Computed values

The reaction AsH3(g) + Cl* → AsH2* + HCl(g) (exchange with a surface group; the two bonds swap partners) at a surface Ge atom on Cl-covered Ge(110) (1.36 nm² cell) was studied in r²SCAN+rVV10 (remark: includes the strain of a crowded layer), where its ZPE shift of the forward reaction barrier, from the adsorbed state equals -0.04 eV, its ZPE(TS) − ZPE(separated reactants) equals -0.01 eV, its ΔZPE_ads before reaction equals 0.02 eV and its zero-point energy correction to the reaction energy from the separated reactants to the separated products equals 0.00 eV.
Within LAK on r²SCAN geometries, an O atom (bonded to 2 In and 2 Ga; 3.35 Å from the defect) at an O vacancy (charge +2; the missing O was bonded to 2 In and 1 Ga; nearest metals Ga at 2.6 Å, In at 2.6 Å, In at 2.8 Å, In at 3.2 Å and In at 3.4 Å) in amorphous indium gallium oxide with an atomic In:Ga ratio of 2:1 (remark: such values missed their lab check; a learned potential made the glass; includes a lasting rearrangement of the glass) is found to have a ¹⁷O NMR quadrupolar coupling parameter C_Q of 2.52 MHz.
Within r²SCAN, As in place of Si at the coincident-lattice interface between the Si-terminated (111) face of NiSi2 and the O-terminated (0001) face of α-quartz SiO2 (0.88 nm² of interface per solute atom, surface cell ratio 7:4, relative rotation 19.1°, residual SiO2 strain 2.4% / 2.4%) (remark: not checked against measurements; an idealized interface, with no sites tried inside the SiO2; the partner has distorted) is found to have an energy change on moving the solute from a substitutional site in bulk NiSi2 to the most stable segregation site of -1.20 eV.
Within RPBE, CdS (P6_3mc) (wurtzite, (0001)[2-1-10] shear, all other stress components relaxed) is found to have a true (Cauchy) shear stress when sheared by 21% of 2.68 GPa, a true (Cauchy) shear stress when sheared by 24.5% of 2.93 GPa, a true (Cauchy) shear stress when sheared by 28% of 3.08 GPa, a true (Cauchy) shear stress when sheared by 31.5% of 3.10 GPa, a true (Cauchy) shear stress when sheared by 33.2% of 3.05 GPa and a true (Cauchy) shear stress when sheared by 35% of 2.96 GPa.
Ca on Ga's site next to a vacancy of O in β-Ga2O3 (C2/m) (on the Ga site with 4 O neighbours at a mean 1.84 Å and the O site with 3 Ga neighbours at a mean 1.91 Å, net spin 2 μB at charge +3 and 1 μB at charge +2) was studied in HISS (remark: such values missed their lab check), where its relaxation energy in charge state +3, from the equilibrium geometry of charge state +2 equals 1.43 eV, its Huang–Rhys factor on the q = +3 potential energy surface, starting from the q = +2 structure equals 40, its effective vibrational energy ħΩ of the charge +3 state along the +3/+2 configuration coordinate equals 31 meV, its relaxation energy in charge state +2, from the equilibrium geometry of charge state +3 equals 1.58 eV, its Huang–Rhys factor on the q = +2 potential energy surface, starting from the q = +3 structure equals 38 and its effective vibrational energy ħΩ of the charge +2 state along the +3/+2 configuration coordinate equals 37 meV.
Within r²SCAN, Sn on Ga's site next to interstitial F in InGaZnO4 (P2/m) (with its cations ordered, net spin 1 μB at charge +1 and 0 μB at charge 0) (remark: one charge would lose its carrier to a band; this method missed its lab check) is found to have a (0/1+) charge transition level above the VBM of -0.16 eV and a (0/1+) charge transition level below the CBM of 1.96 eV.
Within binary-encounter-Bethe (BEB) theory on G0W0 levels//ωB97X-D3(BJ), gaseous InH2(SMe) (name: dihydrido(methanethiolato)indium) (remark: not checked against measurements) is found to have a k_ion (Maxwellian electrons, k_BT = 2 eV) of 5.5e-16 m³/s, a k_ion (Maxwellian electrons, k_BT = 3 eV) of 3.9e-15 m³/s, a k_ion (Maxwellian electrons, k_BT = 5 eV) of 2.2e-14 m³/s and a k_ion (Maxwellian electrons, k_BT = 10 eV) of 1e-13 m³/s.
Within HSE, a Cr_La center in A-La2O3 (net spin moment: 3 μB for charge 0, 4 μB for charge -1) (remark: the carrier changes its orbital on the way; one vibration describes it poorly; such barriers missed their lab check, and real ones can be far lower) is found to have a non-radiative electron-capture barrier by Marcus theory, starting from charge state 0 of 0.04 eV.
Within r²SCAN+rVV10, a surface N atom (bonded to 3 Ga, and to Si of the adsorbate; level with the adsorbate-free surface's top heavy atom) beside intact adsorbed SiF4 on bare GaN(10-10) surface (adsorbate coverage of 1.01 per nm²) (remark: partly dissociated, with a bond stretched by over 18%) is found to have a d_min(N–Ga) of 1.94 Å, a max. N-Ga bond distance of 1.96 Å and a bond length between surface N and adsorbate Si of 1.73 Å.
Within LAK on r²SCAN geometries, a Zn atom (bonded to 4 O; 3.53 Å from the defect) at an O vacancy (charge +2; the missing O was bonded to 1 In and 2 Zn; nearest metals Zn at 2.2 Å, In at 2.2 Å, Zn at 2.2 Å, Zn at 2.5 Å and Zn at 2.8 Å) in amorphous indium zinc oxide with an atomic In:Zn ratio of 1:3 (remark: such values missed their lab check; a learned potential made the glass) is found to have a ⁶⁷Zn quadrupole coupling C_Q (eQV_zz/h) of -16.8 MHz.
Within r²SCAN+rVV10, the reaction Zr-O + H2S → Zr-SH + H-O of one molecule with one Zr-O bond in non-crystalline ZrO2 (with the unreacted molecule adjacent to a single typical 2.18 Å bond, target Zr 7-fold coordinated by O, leaving O 3-fold by Zr at 102° and 103° to the bond) (remark: a learned potential made the glass; other bonds change too) is found to have an internuclear distance r between the attacked zirconium and the leaving oxygen of 2.12 Å, a Zr–S distance (attacked atom to the molecule's S) of 2.88 Å, a distance between the attacking molecule's sulfur and the transferring hydrogen of 1.35 Å and a distance between the leaving O and the transferred H of 2.46 Å.
an O vacancy holding one H in amorphous In-Sc oxide (In:Sc = 5:1) (charge +1, with H bonded to In at 1.90 Å, Sc at 2.19 Å, In at 2.31 Å, and 2.51 Å from the nearest O) was studied in r²SCAN (remark: a learned potential made the glass; this method's wavenumbers just missed their lab check), where its highest H vibrational frequency in the harmonic approximation equals 1235 1/cm and its Bader charge of the hydrogen atom equals -0.53 e.